At the PBEsol level, an atomic B adsorbate on the (100)-oriented surface of cubic copper (space group Fm-3m, cubic) (unreconstructed vicinal (9 -1 1) surface, steps along [011], 11.4 Å terraces, one B per 7.6 Å of step, B at the step bonded to 2 step-foot Cu and 2 terrace Cu) (remark: not checked against measurements) shows a ΔE vs. lowest-energy terrace site of -0.04 eV.